formula, symmetry, theory, volume [Å³ per atom]
thorium copper selenide Th2Cu2Se, R-3m, r²SCAN, 22.8
Ca3NS, P3m1, r²SCAN, 24.2
YSn, Cmcm, r²SCAN, 27.5
NaAlS2, I4/mcm, r²SCAN, 20.0
intermetallic ThPtAu, I4/mmm, r²SCAN, 22.3
K2Mg3AgSb3, P-62m, r²SCAN, 28.2
(NO2)H2F2(HF2), C2/m, rev-vdW-DF2, 11.3
intermetallic Li2Ca2MgTl5, P4/mbm, r²SCAN, 24.5
silver strontium oxide AgSrO2, P4/mmm, r2SCAN+rVV10, 14.6
sodium lithium niobium sulfide Na2LiNbS4, I-4, r2SCAN+rVV10, 25.1
intermetallic ThPt2Al2, I4/mmm, GGA-PBE, 19.5
F2OP2Si, P-1, r2SCAN+rVV10, 15.9